Q: What does PET-OMat-S+D3(BJ) (machine-learned potential) give for Mn2CoAl (F-43m)?
A: The mean atomic volume is 11.3 A^3/atom.

Q: What does LDA give for TaMoN2 (P-6)?
A: The mean atomic volume is 10.8 A^3/atom.